According to r2SCAN+rVV10 on rescaled r2SCAN geometries, argon trapped by the nitrogen vacancy in NTi2 (space group P4_2/mnm) (Ar adjacent to 6 Ti) (remark: not checked against measurements) has an interstitial Ar–vacancy binding energy without zero-point correction (positive = attractive) of 1.10 eV and an energy released when the vacancy captures an interstitial Ar atom (positive if exothermic, with r²SCAN zero-point correction) of 1.09 eV.